Calculated properties

[r2SCAN meta-GGA] zirconium triselenide, 2D slab, +4.8% biaxial strain in its plane: E_strain = 37.45 meV/atom, average in-plane stress (tensile positive) = 4.409 N/m
[r2SCAN meta-GGA] TiNiZn5 [P4/mmm], +2.4% biaxial strain in the (001) plane, other dimensions held (remark: doubtful): E_strain = 10.41 meV/atom
[CHGNet 0.3.0+D3(BJ) (machine-learned potential)] AgGaP2Se6 [P-31c], +1% biaxial strain in the (0001) plane (remark: doubtful: it relaxed to a cell whose proportions differ from the given one's by over 8%): E_strain = 0.649 meV/atom, average of the two in-plane principal stresses (tension taken as positive) = 0.392 GPa
[PET-OMat-S (machine-learned potential)] SbSe3Sm4 [I4/mmm], -3% biaxial strain in the (001) plane: E_strain = 30.82 meV/atom, average of the two in-plane principal stresses (tension taken as positive) = -6.574 GPa